When Na3AgS2 (Ibam) (at 300 K) is calculated with r²SCAN, the κ<sub>L</sub> along a is 1.9 W/(m K), the lattice thermal conductivity along [010] is 1.8 W/(m K) and the LTC along the c-axis is 1.8 W/(m K).